At the transition-state theory on HSE06-D3(BJ)//r²SCAN+rVV10 level, the reaction [C6H13S]* + HfCl4 → Cl* + [C6H13S]HfCl3 at a full inhibitor layer of hexanethiol (bound by HexSH + OH* → C6H13S* + H2O; 4.2 per nm²), less one molecule per cell, on amorphous HfO2 surface bearing 6.7 OH groups per nm² (1.19 nm² cell, gas at 10 Pa) (remark: not checked against measurements; a lower path may exist; from a constrained structure, not a true saddle; one patch of a glass that a learned potential made; the products lie above the transition state; the top may be a constrained point on the way into the layer; with estimated vibrations) shows a log10 of the rate constant of the reaction from the adsorbed state in s⁻¹ (250 °C) of -1.2.
According to transition-state theory on HSE06-D3(BJ)//r²SCAN+rVV10, the reaction Mo(CO)6 → Mo(CO)5* + CO at a full inhibitor layer of butyltrihydroxysilane (bound by Si(nBu)(OH)3 + OH* → SiC4H11O3* + H2O; 3.6 per nm²), less one molecule per cell, on amorphous Al2O3 surface bearing 7.2 OH groups per nm² (1.11 nm² cell, gas at 10 Pa) (remark: not checked against measurements; one patch of a glass that a learned potential made; the slab has a lower form; with estimated vibrations) has a log10 of the rate constant of the reaction from the adsorbed state in s⁻¹ (250 °C) of -12.0.